{"formula": "Al_Hf–V_O pair at the 180° (110) DW in polar o-phase Hf0.5Zr0.5O2 (Pca2_1)", "case": "with the tetragonal pattern reversed and the polar layers in register, cations ordered in planes that alternate along c, charge +1, defect at (0, 0, 0) and (0.25, -0.25, 0.25) of the non-polar parent's cell, 3-fold O site, one defect per 74 Å² of wall", "xc": "HSE06 on r2SCAN+rVV10 geometries", "remark": "not checked against measurements; uncorrected for its images' field, which can attract the wall", "binding energy to the wall (positive if they attract) [eV]": 0.736, "size of its energy difference between the two domains [eV]": 0.001}
{"formula": "Al-doped 180° (100) domain wall (Al on the Hf site) in the polar orthorhombic Pca2_1 phase of HfO2", "case": "with the tetragonal pattern reversed and the polar layers in register, charge -1, defect at (0, 0, 0) of the non-polar parent's cell, one defect per 51 Å² of wall", "xc": "PBEsol on r2SCAN+rVV10 geometries", "remark": "not checked against measurements; the wall slides freely from some places; the wall is held partway through a step, so it depends on the defects' spacing; uncorrected for its images' field, which can attract the wall", "binding energy to the wall (positive if they attract) [eV]": 0.277}
{"formula": "Si in place of Hf at the 180° domain wall on (100) in polar orthorhombic (Pca21) HfO2", "case": "with the tetragonal pattern kept and the polar layers in register, charge 0, defect at (0.5, 0, 0.5) of the non-polar parent's cell, one defect per 51 Å² of wall", "xc": "r2SCAN on r2SCAN+rVV10 geometries", "remark": "not checked against measurements; the wall slides freely from some places; the fixed cell favours places midway through a step", "binding energy to the wall (positive if they attract) [eV]": 1.272}
{"formula": "Mg_Al substitutional defect at the 180° DW on (11-20) in wz-AlN", "case": "the armchair inversion boundary, charge -1, one defect per 107 Å² of wall", "xc": "LDA on r2SCAN+rVV10 geometries", "remark": "not checked against measurements; uncorrected for its images' field, which can attract the wall", "binding energy to the wall (positive if they attract) [eV]": 0.016, "size of its energy difference between the two domains [eV]": 0.000}
{"formula": "Ca_Ga substitutional defect at the 180° DW on (21-30) in wz-GaN", "case": "an IDB* with a kink every 2½ cells, whose step moves those kinks, charge -1, one defect per 87 Å² of wall", "xc": "PBEsol on r2SCAN+rVV10 geometries", "remark": "not checked against measurements; uncorrected for its images' field, which can attract the wall", "binding energy to the wall (positive if they attract) [eV]": 0.190, "size of its energy difference between the two domains [eV]": 0.000}
{"formula": "Zr-doped 180° (010) domain wall (Zr on the Hf site) in the polar orthorhombic Pca2_1 phase of Hf0.5Zr0.5O2", "case": "with the tetragonal pattern reversed and the polar layers in register, which is locally Pbca, cations ordered in planes that alternate along c, at +1% biaxial strain across the polar axis, charge 0, defect at (0, 0, 0) of the non-polar parent's cell, one defect per 53 Å² of wall", "xc": "PBEsol on r2SCAN+rVV10 geometries", "remark": "not checked against measurements", "binding energy to the wall (positive if they attract) [eV]": 0.001, "size of its energy difference between the two domains [eV]": 0.000}
{"formula": "vacancy of Pb paired with a vacancy of O at the 180° domain wall on (100) in tetragonal PbTiO3", "case": "with a and b clamped to SrTiO3, charge 0, defect at (0, 0, 0) and (-0.5, -0.5, 0) of the non-polar parent's cell, one defect per 65 Å² of wall", "xc": "r2SCAN+rVV10", "remark": "not checked against measurements; the defect partly reverses its neighbours", "binding energy to the wall (positive if they attract) [eV]": 0.429, "size of its energy difference between the two domains [eV]": 0.001}
{"formula": "N-doped 180° (010) domain wall (N on the O site) in the polar orthorhombic Pca2_1 phase of ZrO2", "case": "with the tetragonal pattern reversed and the polar layers in register, which is locally Pbca, charge -1, defect at (0.25, 0.75, 0.25) of the non-polar parent's cell, 3-fold O site, one defect per 54 Å² of wall", "xc": "r2SCAN+rVV10", "remark": "not checked against measurements; uncorrected for its images' field, which can attract the wall", "binding energy to the wall (positive if they attract) [eV]": 0.050, "size of its energy difference between the two domains [eV]": 0.001}
{"formula": "Y-doped 180° (110) domain wall (Y on the Hf site) in the polar orthorhombic Pca2_1 phase of HfO2", "case": "with the tetragonal pattern reversed and the polar layers in register, charge -1, defect at (0, 0, 0) of the non-polar parent's cell, one defect per 73 Å² of wall", "xc": "r2SCAN on r2SCAN+rVV10 geometries", "remark": "not checked against measurements; uncorrected for its images' field, which can attract the wall", "binding energy to the wall (positive if they attract) [eV]": 0.050, "size of its energy difference between the two domains [eV]": 0.001}
{"formula": "Y_Al substitutional defect at the 180° DW on (10-10) in wz-AlN", "case": "the zigzag inversion boundary IDB*, at +2% biaxial strain across the polar axis, charge 0, one defect per 93 Å² of wall", "xc": "PBEsol on r2SCAN+rVV10 geometries", "remark": "not checked against measurements", "binding energy to the wall (positive if they attract) [eV]": 0.157, "size of its energy difference between the two domains [eV]": 0.000}
{"formula": "V_O point defect at the 180° DW on (010) in o-HfO2 (Pca2_1)", "case": "with the tetragonal pattern kept and the polar layers in register, at -1% biaxial strain across the polar axis, charge +2, defect at (0.25, 0.75, 0.25) of the non-polar parent's cell, 3-fold O site, one defect per 53 Å² of wall", "xc": "HSE06 on r2SCAN+rVV10 geometries", "remark": "not checked against measurements; the wall slides freely from some places; the wall is held partway through a step, so it depends on the defects' spacing; uncorrected for its images' field, which can attract the wall", "binding energy to the wall (positive if they attract) [eV]": 0.578}
{"formula": "La-doped 180° (010) domain wall (La on the Hf site) in the polar orthorhombic Pca2_1 phase of Hf0.5Zr0.5O2", "case": "with the tetragonal pattern kept and the polar layers in register, cations ordered in planes that alternate along c, at +1% biaxial strain across the polar axis, charge -1, defect at (0, 0, 0) of the non-polar parent's cell, one defect per 53 Å² of wall", "xc": "r2SCAN on r2SCAN+rVV10 geometries", "remark": "not checked against measurements; uncorrected for its images' field, which can attract the wall", "binding energy to the wall (positive if they attract) [eV]": 0.143, "size of its energy difference between the two domains [eV]": 0.000}
{"formula": "W-doped 180° (010) domain wall (W on the Hf site) in the polar orthorhombic Pca2_1 phase of HfO2", "case": "with the tetragonal pattern reversed and the polar layers in register, which is locally Pbca, charge +2, defect at (0, 0, 0) of the non-polar parent's cell, one defect per 53 Å² of wall", "xc": "LDA on r2SCAN+rVV10 geometries", "remark": "not checked against measurements; uncorrected for its images' field, which can attract the wall", "binding energy to the wall (positive if they attract) [eV]": -0.009, "size of its energy difference between the two domains [eV]": 0.001}
{"formula": "W-for-Ti substitution at the (100) 180° domain wall of tetragonal BaTiO3", "case": "with a and b clamped to SrTiO3, charge +2, defect at (0.5, 0.5, 0.5) of the non-polar parent's cell, one defect per 65 Å² of wall", "xc": "LDA on r2SCAN+rVV10 geometries", "remark": "not checked against measurements; uncorrected for its images' field, which can attract the wall", "binding energy to the wall (positive if they attract) [eV]": 0.002, "size of its energy difference between the two domains [eV]": 0.000}
{"formula": "a proton bound to N at the 180° domain wall on (11-20) in wurtzite AlN", "case": "the armchair inversion boundary, charge +1, one defect per 107 Å² of wall", "xc": "PBEsol on r2SCAN+rVV10 geometries", "remark": "not checked against measurements; the defect partly reverses its neighbours; uncorrected for its images' field, which can attract the wall", "binding energy to the wall (positive if they attract) [eV]": 0.464, "size of its energy difference between the two domains [eV]": 0.000}
{"formula": "Nd replacing Al at the 180° (11-20) DW in wurtzite-phase AlN", "case": "armchair inversion domain boundary, charge state 0, one defect per 107 Å² of wall area", "xc": "r2SCAN on r2SCAN+rVV10 geometries", "remark": "not checked against measurements", "binding energy to the wall (positive if they attract) [eV]": 0.045, "size of its energy difference between the two domains [eV]": 0.000}
{"formula": "proton bound to O at the 180° domain wall on (100) in tetragonal BaTiO3", "case": "with a and b clamped to SrTiO3, charge +1, defect at (0, 0.5, 0.5) of the non-polar parent's cell, one defect per 65 Å² of wall", "xc": "r2SCAN+rVV10", "remark": "not checked against measurements; uncorrected for its images' field, which can attract the wall", "binding energy to the wall (positive if they attract) [eV]": 0.012, "size of its energy difference between the two domains [eV]": 0.000}
{"formula": "Zr-doped 180° (100) domain wall (Zr on the Hf site) in the polar orthorhombic Pca2_1 phase of HfO2", "case": "with the tetragonal pattern kept and the polar layers in register, charge 0, defect at (0.5, 0, 0.5) of the non-polar parent's cell, one defect per 51 Å² of wall", "xc": "r2SCAN+rVV10", "remark": "not checked against measurements; the fixed cell favours places midway through a step", "binding energy to the wall (positive if they attract) [eV]": 0.002}
{"formula": "Y-doped 180° (100) domain wall (Y on the Hf site) in the polar orthorhombic Pca2_1 phase of Hf0.5Zr0.5O2", "case": "with the tetragonal pattern kept and the polar layers in register, cations ordered in planes that alternate along c, charge -1, defect at (0, 0, 0) of the non-polar parent's cell, one defect per 51 Å² of wall", "xc": "LDA on r2SCAN+rVV10 geometries", "remark": "not checked against measurements; the two domains differ here, though by symmetry they shouldn't; the fixed cell favours places midway through a step; uncorrected for its images' field, which can attract the wall", "binding energy to the wall (positive if they attract) [eV]": -0.035}
{"formula": "Sc in place of Zr at the 180° domain wall on (010) in polar orthorhombic (Pca21) ZrO2", "case": "with the tetragonal pattern kept and the polar layers in register, charge -1, defect at (0, 0, 0) of the non-polar parent's cell, one defect per 54 Å² of wall", "xc": "LDA on r2SCAN+rVV10 geometries", "remark": "not checked against measurements; the wall slides freely from some places; uncorrected for its images' field, which can attract the wall", "binding energy to the wall (positive if they attract) [eV]": 0.005}
{"formula": "Zn_Al substitutional defect at the 180° DW on (10-10) in wz-AlN", "case": "the zigzag inversion boundary IDB*, charge -1, one defect per 93 Å² of wall", "xc": "r2SCAN on r2SCAN+rVV10 geometries", "remark": "not checked against measurements; uncorrected for its images' field, which can attract the wall", "binding energy to the wall (positive if they attract) [eV]": 0.047, "size of its energy difference between the two domains [eV]": 0.000}
{"formula": "proton bound to O at the 180° domain wall on (100) in tetragonal PbTiO3", "case": "with a and b clamped to SrTiO3, charge +1, defect at (0.5, 0, 0.5) of the non-polar parent's cell, one defect per 65 Å² of wall", "xc": "HSE06 on r2SCAN+rVV10 geometries", "remark": "not checked against measurements; uncorrected for its images' field, which can attract the wall", "binding energy to the wall (positive if they attract) [eV]": 0.265, "size of its energy difference between the two domains [eV]": 0.001}
{"formula": "substitutional Mg–Hf pair on Al sites at the 180° (11-20) domain wall of wurtzite AlN", "case": "the armchair inversion boundary, charge 0, defect at (0.333, 0.667, 0) and (-0.667, -0.333, 0) of the non-polar parent's cell, one defect per 107 Å² of wall", "xc": "LDA on r2SCAN+rVV10 geometries", "remark": "not checked against measurements", "binding energy to the wall (positive if they attract) [eV]": 0.005, "size of its energy difference between the two domains [eV]": 0.000}
{"formula": "La-for-Ba substitution at the (100) 180° domain wall of tetragonal BaTiO3", "case": "with a and b clamped to SrTiO3, charge +1, defect at (0, 0, 0) of the non-polar parent's cell, one defect per 65 Å² of wall", "xc": "HSE06 on r2SCAN+rVV10 geometries", "remark": "not checked against measurements; the defect partly reverses its neighbours; uncorrected for its images' field, which can attract the wall", "binding energy to the wall (positive if they attract) [eV]": 0.001, "size of its energy difference between the two domains [eV]": 0.000}